harmonic transition-state theory on RPBE//rev-vdW-DF2 predicts that the reaction Ir(EtCp)* + O* → Ir(cyclo[C(CH2CH2)CHCHCHCH])* + OH* on Ir(100) has a log10 of the forward reaction rate per site in s⁻¹ at unit coverages and 200 °C of -2.4, a log10 of the forward reaction rate per site in s⁻¹ at unit coverages and 300 °C of 0.1 and a log10 of the forward reaction rate per site in s⁻¹ at unit coverages and 400 °C of 1.8.

harmonic transition-state theory on r²SCAN+rVV10//rev-vdW-DF2 predicts that loss of one H atom from adsorbed CH3CH(CH3)NC(CH3)NC(CH3)CH3 to the surface, forming CH3CH(CH2)NC(CH3)NC(CH3)CH3* and H*, on Al-terminated NiAl(100) (remark: the same calculation in rev-vdW-DF2 missed its lab check on barriers) has a log10 k_f(200 °C) in s⁻¹ of 1.8, a log10 k_f(300 °C) in s⁻¹ of 3.5, a log10 k_f(400 °C) in s⁻¹ of 4.7, a log10 of the reverse rate constant in s⁻¹ at 300 °C, per site at unit coverages of -2.6 and a log10 of the reactive sticking coefficient at 300 °C of 0.0.

harmonic transition-state theory on RPBE//rev-vdW-DF2 gives loss of the cyclic CCHCHCHCH ligand from adsorbed Ru(cyclo-CCHCHCHCH) to the Ru(10-15) surface, leaving Ru* (remark: an adsorbate's ring lies on the surface, and has nearly left its metal) a log10 k_f(200 °C) in s⁻¹ of 4.6, a log10 k_f(300 °C) in s⁻¹ of 6.0 and a log10 k_f(400 °C) in s⁻¹ of 7.1.

harmonic transition-state theory on rev-vdW-DF2 predicts that the reaction Cu(hfac)(vtms)* → Cu(vtms)* + hfac* on Al-terminated θ-CuAl2(001) precovered with 1.6 hfac per nm² (1.83 nm² cell, hfac: hexafluoroacetylacetonate, vtms: vinyltrimethylsilane, SiC5H12) (remark: this method missed its lab check on clean surfaces' barriers; the surface itself rearranges; the layer rearranges into a higher form than its reference, and a lower one may exist; may be too fast, as any rise to the separated fragments isn't counted) has a log10 k_f(200 °C) in s⁻¹ of 2.5, a log10 k_f(300 °C) in s⁻¹ of 4.4 and a log10 k_f(400 °C) in s⁻¹ of 5.7.

harmonic transition-state theory on optB88-vdW//rev-vdW-DF2 gives the reaction Rh(MeCp)(chd)* → Rh(cyclo[C(CH2)CHCHCHCH])(chd)* + H* on Rh(111) precovered with 10.2 H per nm² (1.57 nm² cell, chd: 1,3-cyclohexadiene) (remark: the same calculation in rev-vdW-DF2 missed its lab check on clean surfaces' barriers; may be too fast, as any rise to the separated fragments isn't counted) a log10 k_f(200 °C) in s⁻¹ of 8.1, a log10 k_f(300 °C) in s⁻¹ of 8.9 and a log10 k_f(400 °C) in s⁻¹ of 9.5.

harmonic transition-state theory on optB88-vdW//rev-vdW-DF2 predicts that the decomposition of surface-bound MoO2F2 to surface-bound MoO2F and F on Mo(110) with 10.7 coadsorbed NH per nm² (periodic surface cell of 1.12 square nanometres) (remark: the same calculation in rev-vdW-DF2 missed its lab check on clean surfaces' barriers; the layer rearranges into a higher form than its reference, and a lower one may exist; the barrier may be too high, as the path starts above the reactants' lowest state; may be too fast, as any rise to the separated fragments isn't counted) has a log10 k_f(200 °C) in s⁻¹ of 3.4, a log10 k_f(300 °C) in s⁻¹ of 5.1 and a log10 k_f(400 °C) in s⁻¹ of 6.3.

harmonic transition-state theory on r²SCAN+rVV10//rev-vdW-DF2 gives the reaction MoI4* + SiH3* → MoI3* + SiH3I* on Mo/Si-terminated tetragonal MoSi2(110) (remark: the same calculation in rev-vdW-DF2 missed its lab check on barriers) a log10 of the forward reaction rate per site in s⁻¹ at unit coverages and 200 °C of 7.9, a log10 of the forward reaction rate per site in s⁻¹ at unit coverages and 300 °C of 8.7, a log10 of the forward reaction rate per site in s⁻¹ at unit coverages and 400 °C of 9.3 and a log10 of the reverse rate constant in s⁻¹ at 300 °C, per site at unit coverages of 12.8.

harmonic transition-state theory on RPBE//rev-vdW-DF2 gives the reaction HCl* → Cl* + H* on Ni(111) (remark: the path may rise further; only an estimate, as no saddle converged; the reactant is unbound in this method, so this means little) a log10 k_f(200 °C) in s⁻¹ of 13.0, a log10 k_f(300 °C) in s⁻¹ of 13.1 and a log10 k_f(400 °C) in s⁻¹ of 13.1.

harmonic transition-state theory on optB88-vdW//rev-vdW-DF2 predicts that bond scission in Si3H8* to give SiH3SiH2* and SiH3* on Si-terminated Mo3Si(110) with a pre-existing Cl adlayer of 8.9 atoms per nm² (periodic surface cell of 1.35 square nanometres) (remark: the same calculation in rev-vdW-DF2 missed its lab check on clean surfaces' barriers; the layer rearranges into a higher form than its reference, and a lower one may exist; DFT didn't follow the whole path) has a log10 k_f(200 °C) in s⁻¹ of -18.8, a log10 k_f(300 °C) in s⁻¹ of -13.8, a log10 k_f(400 °C) in s⁻¹ of -10.4, a log10 of the reverse rate constant in s⁻¹ at 300 °C, per site at unit coverages of 3.7 and a log10 of the reactive uptake coefficient at 300 °C, excluding site blocking by the layer of -26.3.

harmonic transition-state theory on r²SCAN+rVV10//rev-vdW-DF2 predicts that the elementary step CHNH* → HCN* + H* on the Al/Cu-terminated η2-CuAl(001) surface, with cell axes ordered b < c < a (remark: the same calculation in rev-vdW-DF2 missed its lab check on barriers) has a log10 k_f(200 °C) in s⁻¹ of -4.8, a log10 k_f(300 °C) in s⁻¹ of -1.6, a log10 k_f(400 °C) in s⁻¹ of 0.6 and a log10 of the reverse rate constant in s⁻¹ at 300 °C, per site at unit coverages of 4.4.

harmonic transition-state theory on optB88-vdW//rev-vdW-DF2 predicts that the reaction CH3C* → CH3* + C* on Al-terminated D023-ZrAl3(110) (remark: the same calculation in rev-vdW-DF2 missed its lab check on barriers) has a log10 k_f(200 °C) in s⁻¹ of -0.4, a log10 k_f(300 °C) in s⁻¹ of 2.0, a log10 k_f(400 °C) in s⁻¹ of 3.7 and a log10 of the reverse rate constant in s⁻¹ at 300 °C, per site at unit coverages of 2.7.

harmonic transition-state theory on RPBE//rev-vdW-DF2 predicts that the surface reaction SiH3Cl* → SiH3* + Cl* over PtSi(011), Si-terminated, axes b < a < c, with a preadsorbed Si density of 15.8 per nm² (periodic surface cell of 1.58 square nanometres) (remark: the search may have missed a lower arrangement of the layer; the reactant is unbound in this method, so this means little) has a log10 k_f(200 °C) in s⁻¹ of 6.2, a log10 k_f(300 °C) in s⁻¹ of 7.1 and a log10 k_f(400 °C) in s⁻¹ of 7.7.